Computed values

When CaGa2O4 (Fd-3m) is calculated with HSE06 hybrid DFT, the calculated band gap is 4.5 eV.

We ran HSE06 hybrid DFT on IrPTe (P2₁3) and found that its calculated band gap is 1.6 eV.

When C₇H₇CoNO₆ (C2/c) is calculated with r2SCAN+rVV10, the calculated band gap is 1.8 eV.

We ran HSE06 hybrid DFT on ReRb₆P₄ (P6₃mc) and found that its calculated band gap is 0.0 eV.